Computed values

With r2SCAN, we obtain for the (110) facet of Ca2Pd2Au3 in C2/m (d_slab = 12.0 Å) a mean NN distance of 2.741 Å, a vertical distance between the film's topmost and bottommost nuclei of 10.47 Å and a closest atom–atom distance of 2.653 Å.
Calculations on the (001) facet of CaCrO3 in Pnma (d_slab = 7.8 Å) with r2SCAN (remark: not the ground state) yield a DOS near EF (about ±0.2 eV) of 0.352 states/eV per atom, a spin polarisation of the electronic states near the Fermi level of 100 % and a highest spin magnetic moment among all atomic sites of 2.187 μ_B.
Calculations on Ti at the Bi position (site 2 of 2) in Ca2Bi2O7 in Imma (substituted fraction x = 1/8) with r2SCAN yield a length of lattice vector a of 7.579 Å, a b of 10.59 Å, a c of 7.612 Å, an average distance from the dopant site to its 6 nearest neighbors of 1.941 Å and an atomic volume change ΔΩ/Ω0 of -1.794 %.
Calculations on the (001) surface of Sc2TiO5 in Cmcm (10.0 Å film) with PBEsol+U (remark: doubtful: it includes the strain energy of another functional's geometry) yield a surface energy of 1.08 J/m².
Calculations on neutral Ag on the Au site (13-fold site) in Au4Ag3Al in P4/mmm (periodic cell with 32 atoms) with optB88-vdW yield a DOS near EF (about ±0.4 eV) of 0.272 states/eV per atom.
Calculations on Mg at the Ti position in TiAgZn6 in P4/mmm (substituted fraction x = 1/4) with HSEsol yield a DOS near EF (about ±0.4 eV) of 0.264 states/eV per atom.
Calculations on Nb6Mo6Pb2SiGe in R3 with r2SCAN+SOC (remark: doubtful: it includes the strain energy of another functional's geometry) yield a heat of formation of -0.09 eV atom⁻¹.
With HSE06, we obtain for the (100) facet of RbNaS in P4/nmm (d_slab = 4.7 Å) a theoretical smallest direct gap of 2.191 eV.
Calculations on a neutral Pt vacancy in HfFe4Pt in F-43m (periodic cell with 24 atoms) with PBEsol+DMFT yield a maximum PM-phase persistent d-shell moment of 1.638 μ_B and a largest equal-time local magnetic moment of any d shell of 2.286 μ_B.
With rev-vdW-DF2, we obtain for Zr at the Ti position (8-fold site) in Ti5Rh3 in P63/mcm (substituted fraction x = 1/20) (remark: doubtful: it includes the strain energy of another functional's geometry) a substitution energy of 0.47 eV.
Calculations on MgCd2S3 in Immm with WC yield a theoretical Eg of 0.57 eV.
Calculations on a neutral Sc vacancy (site 3 of 3) in Sc4InBiO in P21/m (periodic cell with 28 atoms) with HSE06 yield a DOS near EF (about ±0.4 eV) of 0.566 states/eV per atom.
Calculations on a neutral Ba vacancy in BaAg2InSe4 in I-42m (periodic cell with 32 atoms) with PBEsol (remark: doubtful: the average over energy may be far from the value at the Fermi level itself, and can even change the other way) yield a DOS near EF (about ±0.4 eV) of 0.360 states/eV per atom.
With PBEsol, we obtain for CdSnS2 in P63mc a Debye temperature from elastic constants of 172.5 K.
Calculations on a neutral Se vacancy (site 1 of 5) in Zn6Se5Te in Cm (36-atom cell, chemical potentials of the pure elements) with PBEsol yield a ΔEf of 3.43 eV.
With PBEsol, we obtain for the (001) facet of K2TeSe3 in P21/c (d_slab = 12.5 Å) an electron affinity of 3.52 eV.